First-principles data

## CaY<sub>2</sub>CBi (P4/mmm)
r²SCAN results
C<sub>11</sub>: 166 GPa
C<sub>12</sub>: 32.5 GPa
C<sub>13</sub>: 30.0 GPa
C<sub>33</sub>: 115 GPa
C<sub>44</sub>: 45.9 GPa
C<sub>66</sub>: 56.5 GPa

## K<sub>2</sub>IBr (R-3m)
r2SCAN+rVV10 results
energy separation between the two highest valence bands: 0.00 eV

## PbSnS2 (Pmc21)
r2SCAN+rVV10 results
conduction-band effective mass: 0.24 m0

## Fe<sub>6</sub>AlGe (P4/mmm)
r²SCAN results
perceptual lightness L*: 78
redness (a*): 2
b* value: 2
chroma (C*<sub>ab</sub>): 3

## CuRhF<sub>6</sub> (P-31c)
r²SCAN results
VB effective density of states at 300 K: 1.8e+20 cm^-3
energy offset ΔE to the next same-spin valence band: 0.00 eV
E<sub>VBM</sub> − E<sub>VBM</sub>(opposite spin): 0.30 eV

## ScZrGa (P6<sub>3</sub>/mmc)
r²SCAN results
B<sub>0</sub>: 91 GPa

## Sc<sub>2</sub>PdGe (Fm-3m)
r²SCAN results
mean atomic volume: 18.3 Å^3/atom

## Zn<sub>2</sub>Mn<sub>3</sub>O<sub>8</sub> (Pmn2<sub>1</sub>)
HSE06 results
maximum absolute local magnetic moment on Mn (atomic-sphere integration): 2.63 μ_B

## Fe<sub>2</sub>RhPd (P4/mmm)
r²SCAN results
number of electrons in occupied 3d states per Fe atom: 6.5
mean energy of the filled iron 3d states measured from the Fermi level: -3.65 eV
number of electrons in occupied 4d states per Rh atom: 8.4
mean energy of the filled rhodium 4d states measured from the Fermi level: -2.86 eV
number of electrons in occupied 4d states per Pd atom: 9.3
mean energy of the filled palladium 4d states measured from the Fermi level: -3.77 eV

## Mg<sub>5</sub>Zn<sub>2</sub>Ga<sub>5</sub> (C2/m)
r²SCAN results
number of electrons in occupied 3d states per Zn atom: 10
mean energy of the filled zinc 3d states measured from the Fermi level: -7.92 eV
number of electrons in occupied 4s states per Ga atom: 1.5
mean energy of the filled gallium 4s states measured from the Fermi level: -6.37 eV
number of electrons in occupied 4p states per Ga atom: 3.1
mean energy of the filled gallium 4p states measured from the Fermi level: -3.10 eV

## HfTiNb<sub>6</sub> (Cmmm)
r²SCAN results
maximum ρλ over the transport axes: 7.41 ×10⁻¹⁶ Ω m²
transport spin polarization: 3 %

## Sc2Pd2Au (P4/mbm)
r²SCAN results
maximum ρλ over the transport axes: 14.3 ×10⁻¹⁶ Ω m²